Simulation summary

Formula & Symmetry & Method & Energy of formation [eV/atom] \\
\hline
TaHfCP & R3m & r2SCAN & -1.0 \\